## Ti5Si3 (space group P63/mcm), Sb migration by the vacancy mechanism, starting from Sb on Ti's site and a vacancy of Ti, whose lowest pair has Sb moved to Si's site, rich limits set by the pure elements or spontaneous vacancies, ignoring other compounds
RPBE on r²SCAN geometries results
remark: the same calculation in r2SCAN missed its lab check; an upper bound; diffusion in real samples may be far faster
activation energy of diffusion with equilibrium vacancies (Ti-rich): 4.43 eV
activation energy of diffusion with equilibrium vacancies (Si-rich): 3.23 eV

## a regular Al-O bond near the interface of Al2O3 on Ge(001), 0.9 Å into the amorphous Al2O3 from interface 1, the upper (001) face of Ge against Al2O3, total charge 0, reaction: Al-O + H2O → Al-OH + H-O
r2SCAN results
remark: one path at one site in one model; an end point may not be fully relaxed; the end is hardly a minimum; the climb out of an intermediate well exceeds this barrier; more than one step, with one saddle converged; not checked against measurements
reverse barrier: 0.01 eV

## conversion of adsorbed N2O to adsorbed N2 plus adsorbed oxygen on Ru(0001) covered beforehand by 1.3 DMBD per nm², 1.59 nm² cell, dmbd: 2,3-dimethylbutadiene
r²SCAN+rVV10//rev-vdW-DF2 results
remark: not checked against measurements
reaction energy (each species adsorbed separately): -3.01 eV

## c-In2O3, carbon–fluorine defect pair (C_O–F_O), charge 0, spin 1/2, about C1 symmetry, nucleus: F with 2 In at 2.16 to 2.19 Å, part of the defect, 3.0 Å from the atom with the most spin
DD-PBE0 on HSE06 geometries results
remark: this charge is never the stable one
isotropic ¹⁹F hyperfine coupling a: 5.12 MHz
axial ¹⁹F hyperfine coupling b (A∥ = a + 2b): 9.78 MHz
net spin on the atom (in its Voronoi cell): 0.005 electrons